[r²SCAN+rVV10] initially bare ZrN(100) after substitution of 2.4 N/nm² by O, removal of one surface atom as ZrO2(g), 0.84 nm² supercell (remark: not checked against measurements; an upper bound): ΔE_rem (minimum over sites found, any ligands supplied by the surface) = 10.46 eV
[r²SCAN+rVV10] Ge(100)-(2×1)-H with H–Ge–Ge–H dimers, after uptake of 6.3 O per nm², removal of one surface atom as GeO(g), 1.28 nm² supercell (remark: not checked against measurements; a rebuilt layer, which a real surface needn't reach; an upper bound): ΔE_rem (minimum over sites found, any ligands supplied by the surface) = 3.94 eV
[r²SCAN+rVV10] rearranged form of amorphous HfO2 with F, after adsorbing 5.0 HF per nm², removal of one surface atom as H2O(g), 1.20 nm² cell (remark: not checked against measurements; a rebuilt layer, which a real surface needn't reach; an upper bound; one patch of a glass that a learned potential made): ΔE_rem (minimum over sites found, any ligands supplied by the surface) = 1.45 eV
[RPBE//r²SCAN+rVV10] GaN(10-10) terminated by one NH2 per top Ga and one H per top N, loaded with 4.1 HF/nm², removal of one surface atom as NH3(g), 0.99 nm² supercell (remark: not checked against measurements; an upper bound): ΔE_rem (minimum over sites found, any ligands supplied by the surface) = 0.02 eV
[rev-vdW-DF2//r²SCAN+rVV10] initially bare Si(111), with adatoms and rest atoms (2×2), after adsorbing 11.7 Br per nm², removal of one surface atom as SiBr2(g), 1.53 nm² cell (remark: not checked against measurements; a rebuilt layer, which a real surface needn't reach; an upper bound; this coverage is unstable against its neighbours, or a lower structure was missed): ΔE_rem (minimum over sites found, any ligands supplied by the surface) = 0.84 eV
[rev-vdW-DF2//r²SCAN+rVV10] initially bare hexagonal La2O3(0001), after adsorbing 11.6 HBr per nm², removal of one surface atom as LaBr3(g), 1.20 nm² cell (remark: not checked against measurements; a rebuilt layer, which a real surface needn't reach; an upper bound): ΔE_rem (minimum over sites found, any ligands supplied by the surface) = 5.50 eV
[RPBE//r²SCAN+rVV10] originally bare (010) face of alpha-MoO3 after uptake of 10.8 HF molecules per square nanometer, removal of one surface atom as H2O(g), 1.29 nm² supercell (remark: not checked against measurements; a rebuilt layer, which a real surface needn't reach; an upper bound; the slab may be too thin): ΔE_rem (minimum over sites found, any ligands supplied by the surface) = 0.52 eV
[rev-vdW-DF2//r²SCAN+rVV10] diamond(111), with one H on each top C atom, after replacing 13.7 H per nm² by Cl, removal of one surface atom as CCl2(g), 0.88 nm² cell (remark: not checked against measurements; an upper bound; its electronic state is in doubt; this coverage is unstable against its neighbours, or a lower structure was missed): ΔE_rem (minimum over sites found, any ligands supplied by the surface) = 3.76 eV
[HSE06//r²SCAN+rVV10] initially unpassivated GaAs(110) with fluorine adsorbed to an areal density of 3.0 atoms/nm², removal of one surface atom as AsF3(g), 1.35 nm² supercell (remark: not checked against measurements; a rebuilt layer, which a real surface needn't reach; an upper bound): ΔE_rem (minimum over sites found, any ligands supplied by the surface) = 4.15 eV
[RPBE//r²SCAN+rVV10] Cu2O(111), starting from the clean surface, with 4.8 O per nm² each exchanged for 2 Cl, removal of one surface atom as CuCl(g), 1.24 nm² supercell (remark: not checked against measurements; a rebuilt layer, which a real surface needn't reach; an upper bound): ΔE_rem (minimum over sites found, any ligands supplied by the surface) = 2.10 eV
[rev-vdW-DF2//r²SCAN+rVV10] initially bare W(100), after adsorbing 1.3 F per nm², removal of one surface atom as WF(g), 0.80 nm² cell (remark: not checked against measurements; an upper bound; r2SCAN+rVV10's magnetism here may be an artefact): ΔE_rem (minimum over sites found, any ligands supplied by the surface) = 9.01 eV
[rev-vdW-DF2//r²SCAN+rVV10] initially bare TiN(100), after adsorbing 1.4 S per nm², removal of one surface atom as TiS(g), 0.71 nm² cell (remark: not checked against measurements; a rebuilt layer, which a real surface needn't reach; an upper bound): ΔE_rem (minimum over sites found, any ligands supplied by the surface) = 7.52 eV
[rev-vdW-DF2//r²SCAN+rVV10] initially unpassivated In0.5Ga0.5As(110) with chlorine adsorbed to an areal density of 16.5 atoms/nm², removal of one surface atom as In(g), 1.46 nm² supercell (remark: not checked against measurements; a rebuilt layer, which a real surface needn't reach; an upper bound; the alloy is an ordered stand-in): ΔE_rem (minimum over sites found, any ligands supplied by the surface) = 3.86 eV
[rev-vdW-DF2//r²SCAN+rVV10] initially bare Nb(110), after adsorbing 13.0 S per nm², removal of one surface atom as Nb(g), 0.92 nm² cell (remark: not checked against measurements; a rebuilt layer, which a real surface needn't reach; an upper bound): ΔE_rem (minimum over sites found, any ligands supplied by the surface) = 8.44 eV
[rev-vdW-DF2//r²SCAN+rVV10] Ir(100) surface carrying 20.4 adsorbed chlorine atoms per nm², with no termination before adsorption, removal of one surface atom as IrCl3(g), 1.18 nm² supercell (remark: not checked against measurements; a rebuilt layer, which a real surface needn't reach; an upper bound; r2SCAN+rVV10's magnetism here may be an artefact): ΔE_rem (minimum over sites found, any ligands supplied by the surface) = 2.43 eV
[rev-vdW-DF2//r²SCAN+rVV10] AlN(0001), with NH2 on three in four of the top Al atoms and NH3 on the rest, after replacing 9.0 NH2 per nm² by Br, removal of one surface atom as AlBr3(g), 1.00 nm² cell (remark: not checked against measurements; a rebuilt layer, which a real surface needn't reach; an upper bound; the polar slab has an unscreened field): ΔE_rem (minimum over sites found, any ligands supplied by the surface) = 1.15 eV